crystal; symmetry; functional; result
Cs4Cu2PdS6; P-1, No. 2; r²SCAN; V/N 29 Å^3/atom
AuSiSr; P-6m2, No. 187; r²SCAN; intrinsic resistivity at 300 K 23 μΩ cm